HISS predicts that V_O near the a-HfO2/a-In3GaZn2O8 interface (z = 1.2 Å into amorphous In3GaZn2O8, with z = 0 at interface 1) (remark: one site in one model; a metastable level in HSE06; the same calculation in HSE06 missed its lab check) has a defect level (+1/0) above EV of a-In3GaZn2O8 of 2.19 eV.